According to PW91, HfZr3N4 in R-3m (same cell size and shape as HfTi3N4) has a theoretical band-gap energy of 0.00 eV.
According to PBE+D3(BJ), MoReS4 in Cm ((100) biaxial strain, ε = +0.5%) has a theoretical band-gap energy of 0.00 eV.